First-principles data

We ran rev-vdW-DF2 on Ru in place of one Co atom 2.1 Å below the Al/Co-terminated CoAl(110) surface (remark: this method missed its lab check on pure metals) and found that its E_sub (Ru from Ru(s), Co to FM Co(s)) is 0.05 eV and its energy of the impurity at this site relative to the same kind of site 4.1 Å deep (negative means more stable here) is 0.11 eV.
When As substituting for one Si atom at a depth of 3.1 Å in Si-terminated C54 TiSi2(111) (axes a < b < c) is calculated with BEEF-vdW on rescaled rev-vdW-DF2 geometries (remark: the same calculation in rev-vdW-DF2 missed its lab check on pure metals; the clean surface is partly reconstructed), the formation energy of substitutional As at the Si site relative to AsH3(g) − 3/2 H2(g) and Si(s) is -0.45 eV and the energy of the impurity at this site relative to the same kind of site 4.4 Å deep (negative means more stable here) is 0.03 eV.
When In in place of one Ti atom 4.2 Å below the Al-terminated γ-TiAl(110) surface (indices of the four-atom cell) is calculated with r2SCAN+rVV10 on rescaled rev-vdW-DF2 geometries (remark: the same calculation in rev-vdW-DF2 missed its lab check on pure metals; the slab may have a lower magnetic state), the formation energy of substitutional In at the Ti site relative to InH3(g) − 3/2 H2(g) and Ti(s) is -1.15 eV.
We ran BEEF-vdW on rescaled rev-vdW-DF2 geometries on Mo in place of one Rh atom 1.8 Å below the Rh(100) surface (remark: the same calculation in rev-vdW-DF2 missed its lab check on pure metals) and found that its E_f(Mo_Rh) with respect to solid Mo and Rh is -1.20 eV and its energy of the impurity at this site relative to the same kind of site 3.7 Å deep (negative means more stable here) is -0.43 eV.
When a substitutional Mn atom in the top layer of Ir(111) is calculated with BEEF-vdW on rescaled rev-vdW-DF2 geometries (remark: the same calculation in rev-vdW-DF2 missed its lab check on pure metals), the substitution energy relative to an isolated Mn atom and bulk Ir is -4.02 eV and the energy of the impurity at this site relative to the same kind of site 4.4 Å deep (negative means more stable here) is -0.06 eV.
We ran BEEF-vdW on rescaled rev-vdW-DF2 geometries on the NiSi(111) slab with one Sc atom substituted at the Si site 2.5 Å below its Ni/Si-terminated surface (axes b < a < c) (remark: the same calculation in rev-vdW-DF2 missed its lab check on pure metals) and found that its E_f(Sc_Si) with respect to solid Sc and Si is -0.24 eV and its energy of the impurity at this site relative to the same kind of site 4.9 Å deep (negative means more stable here) is -0.21 eV.
When the IrAl(110) slab with one F atom substituted at the Ir site 0.3 Å below its Al/Ir-terminated surface (F relaxes off the site) is calculated with BEEF-vdW on rescaled rev-vdW-DF2 geometries (remark: the same calculation in rev-vdW-DF2 missed its lab check on pure metals), the E_f(F_Ir) vs. HF(g) − 0.5 H2(g) and solid Ir is 0.06 eV and the energy of the impurity at this site relative to the same kind of site 4.4 Å deep (negative means more stable here) is -2.82 eV.
When Zn substituting for one Al atom at a depth of 2.8 Å in Al-terminated RuAl(100) is calculated with RPBE on rescaled rev-vdW-DF2 geometries (remark: the same calculation in rev-vdW-DF2 missed its lab check on pure metals), the E_f(Zn_Al) with respect to solid Zn and Al is 1.55 eV and the energy of the impurity at this site relative to the same kind of site 5.8 Å deep (negative means more stable here) is -0.17 eV.
We ran rev-vdW-DF2 on Ru substituting for one Si atom at a depth of 1.9 Å in Si-terminated NbSi2(10-12) (remark: this method missed its lab check on pure metals) and found that its E_f(Ru_Si) with respect to solid Ru and Si is 1.30 eV and its energy of the impurity at this site relative to the same kind of site 4.1 Å deep (negative means more stable here) is -0.57 eV.
We ran r2SCAN+rVV10 on rescaled rev-vdW-DF2 geometries on a single Cl-for-Mo substitution 1.7 Å deep in the Si-terminated (10-11) slab of hexagonal MoSi2 (Cl relaxes off the site) (remark: the same calculation in rev-vdW-DF2 missed its lab check on pure metals; a host atom moved far off its site; metastable, as a structure with a displaced host atom lies lower) and found that its E_f(Cl_Mo) vs. HCl(g) − 0.5 H2(g) and solid Mo is 1.98 eV.
When Si_Cu in a-Cu50Ta50 (mean over sites) is calculated with PBEsol on r2SCAN geometries (remark: not checked against measurements; a learned potential made the glass; only 2 sites gave a value), the substitution energy relative to bulk Si and bulk Cu is -1.21 eV.
When a single O impurity on a subsurface Ni site 3.4 Å deep in ferromagnetic Ni(100) (O relaxes off the site) is calculated with RPBE on rescaled rev-vdW-DF2 geometries (remark: the same calculation in rev-vdW-DF2 missed its lab check on pure metals), the E_f(O_Ni) referenced to H2O(g) − H2(g) and to FM bulk Ni is 3.31 eV and the energy of the impurity at this site relative to the same kind of site 5.2 Å deep (negative means more stable here) is 0.01 eV.
We ran rev-vdW-DF2 on substitutional Si at the Ti site 4.0 Å below the Al-terminated Al3Ti(110) surface (Si relaxes off the site) (remark: this method missed its lab check on pure metals) and found that its E_f(Si_Ti) with respect to solid Si and Ti is 1.99 eV.
When a single C-for-Co substitution 4.3 Å under the mixed Co–Si termination of CoSi(100) (C relaxes off the site) is calculated with r2SCAN+rVV10 on rescaled rev-vdW-DF2 geometries (remark: the same calculation in rev-vdW-DF2 missed its lab check on pure metals; the slab may have a lower magnetic state; the clean slab may be magnetic; run without spin, though it may be magnetic), the substitutional formation energy (C from CH4(g) − 2 H2(g), Co to ferromagnetic solid Co) is 5.80 eV.
We ran RPBE on rescaled rev-vdW-DF2 geometries on substitutional Sn at the Ta site 1.3 Å below the Al-terminated Al3Ta(110) surface (Sn relaxes off the site) (remark: the same calculation in rev-vdW-DF2 missed its lab check on pure metals) and found that its substitution energy referenced to solid α-Sn and solid Ta is 1.63 eV and its energy of the impurity at this site relative to the same kind of site 4.0 Å deep (negative means more stable here) is -1.14 eV.
We ran RPBE on rescaled rev-vdW-DF2 geometries on substitutional As at the Ta site 3.3 Å below the Si-terminated TaSi2(10-12) surface (remark: the same calculation in rev-vdW-DF2 missed its lab check on pure metals; metastable, as a structure with a displaced host atom lies lower) and found that its formation energy of substitutional As at the Ta site relative to AsH3(g) − 3/2 H2(g) and Ta(s) is 3.58 eV.
We ran r2SCAN+rVV10 on rescaled rev-vdW-DF2 geometries on Hf-doped stepped Mo(321) (one dopant atom on the Mo site 4.0 Å below the surface) (remark: the same calculation in rev-vdW-DF2 missed its lab check on pure metals) and found that its E_f(Hf_Mo) with respect to solid Hf and Mo is -0.46 eV.
We ran rev-vdW-DF2 on B in place of one N atom in the top plane of the TiN(100) surface (remark: this method missed its lab check on pure metals) and found that its substitution energy (B taken from gaseous BH3 minus 3/2 H2, N returned to gaseous NH3 minus 3/2 H2) is 0.79 eV and its energy of the impurity at this site relative to the same kind of site 4.3 Å deep (negative means more stable here) is 0.02 eV.
We ran RPBE on rescaled rev-vdW-DF2 geometries on a single Mo-for-Al substitution 2.5 Å under the mixed Al–Sc termination of Al3Sc(111) (remark: the same calculation in rev-vdW-DF2 missed its lab check on pure metals) and found that its E_f(Mo_Al) with respect to solid Mo and Al is 0.91 eV and its energy of the impurity at this site relative to the same kind of site 4.9 Å deep (negative means more stable here) is -0.06 eV.
We ran RPBE on rescaled rev-vdW-DF2 geometries on a substitutional As atom in the top layer of W(100) (remark: the same calculation in rev-vdW-DF2 missed its lab check on pure metals; metastable, as the impurity lies lower away from the site) and found that its formation energy of substitutional As at the W site relative to AsH3(g) − 3/2 H2(g) and W(s) is -2.10 eV and its energy of the impurity at this site relative to the same kind of site 4.6 Å deep (negative means more stable here) is -3.92 eV.
When the Br_Si defect 1.4 Å beneath the Si-terminated MnP-type RhSi(011) surface (axes b < a < c) is calculated with BEEF-vdW on rescaled rev-vdW-DF2 geometries (remark: the same calculation in rev-vdW-DF2 missed its lab check on pure metals; metastable, as the impurity lies over 1 eV lower away from the site), the E_f(Br_Si) vs. HBr(g) − 0.5 H2(g) and solid Si is 3.17 eV.
We ran BEEF-vdW on rescaled rev-vdW-DF2 geometries on W substituting for one Si atom at a depth of 1.9 Å in Si-terminated PtSi(011) (axes b < a < c) (remark: the same calculation in rev-vdW-DF2 missed its lab check on pure metals) and found that its E_f(W_Si) with respect to solid W and Si is 2.93 eV and its energy of the impurity at this site relative to the same kind of site 5.1 Å deep (negative means more stable here) is -0.60 eV.
We ran PBEsol on r2SCAN geometries on Sb_Zr in a-Zr61Ni39 (mean over sites) (remark: not checked against measurements; a learned potential made the glass; only 2 sites gave a value) and found that its substitution energy relative to bulk Sb and bulk Zr is -0.77 eV.
When the NiAl(110) slab with one H atom substituted at the Ni site 2.1 Å below its Al/Ni-terminated surface (H sits at the side of the vacancy, whose formation is included) is calculated with r2SCAN+rVV10 on rescaled rev-vdW-DF2 geometries (remark: the same calculation in rev-vdW-DF2 missed its lab check on pure metals), the substitution energy (H taken from gaseous ½ H2, Ni returned to ferromagnetic solid Ni) is 1.40 eV and the energy of the impurity at this site relative to the same kind of site 4.2 Å deep (negative means more stable here) is -0.04 eV.
When Na_Ta in a-Ru37Ta37N26 (mean over sites) is calculated with DFT (r2SCAN) (remark: not checked against measurements; a learned potential made the glass; only 2 sites gave a value), the substitution energy relative to bulk Na and bulk Ta is 2.13 eV.
We ran BEEF-vdW on rescaled rev-vdW-DF2 geometries on substitutional Br at the Mo site 4.1 Å below the Si-terminated Mo3Si(110) surface (remark: the same calculation in rev-vdW-DF2 missed its lab check on pure metals) and found that its E_f(Br_Mo) vs. HBr(g) − 0.5 H2(g) and solid Mo is 4.95 eV.
We ran PBEsol on r2SCAN geometries on Mo_Nb in a-Ni60Nb40 (mean over sites) (remark: not checked against measurements; a learned potential made the glass; only 2 sites gave a value) and found that its substitution energy relative to bulk Mo and bulk Nb is 0.45 eV.
When the Ti(0001) slab with a single P-for-Ti substitution at 2.2 Å depth is calculated with BEEF-vdW on rescaled rev-vdW-DF2 geometries (remark: the same calculation in rev-vdW-DF2 missed its lab check on pure metals; magnetic, but relaxed without spin; run without spin, though it may be magnetic), the formation energy of substitutional P at the Ti site relative to PH3(g) − 3/2 H2(g) and Ti(s) is -1.88 eV and the energy of the impurity at this site relative to the same kind of site 4.5 Å deep (negative means more stable here) is 0.18 eV.
We ran RPBE on rescaled rev-vdW-DF2 geometries on O substituting for one Si atom at a depth of 2.7 Å in Si-terminated IrSi(011) (axes b < a < c, O relaxes off the site) (remark: the same calculation in rev-vdW-DF2 missed its lab check on pure metals) and found that its substitution energy ΔE_sub (O reservoir: H2O gas minus H2, Si reservoir: solid Si) is 5.43 eV and its energy of the impurity at this site relative to the same kind of site 4.5 Å deep (negative means more stable here) is 0.28 eV.
We ran r2SCAN+rVV10 on rescaled rev-vdW-DF2 geometries on Mg in place of one Ni atom 4.4 Å below the Ni-terminated δ-Ni2Si(100) surface (axes b < a < c) (remark: the same calculation in rev-vdW-DF2 missed its lab check on pure metals; the clean slab may be magnetic) and found that its E_sub (Mg from Mg(s), Ni to FM Ni(s)) is 1.10 eV.
When Ge substituting for one Si atom at a depth of 1.4 Å in Si-terminated NiSi2(111) is calculated with rev-vdW-DF2 (remark: this method missed its lab check on pure metals), the E_f(Ge_Si) with respect to solid Ge and Si is 0.53 eV and the energy of the impurity at this site relative to the same kind of site 4.6 Å deep (negative means more stable here) is 0.10 eV.
We ran rev-vdW-DF2 on W in place of one N atom 0.8 Å below the N-terminated ε-TaN(10-11) surface (W relaxes off the site) (remark: this method missed its lab check on pure metals) and found that its substitution energy (W taken from solid W, N returned to gaseous NH3 minus 3/2 H2) is 3.59 eV.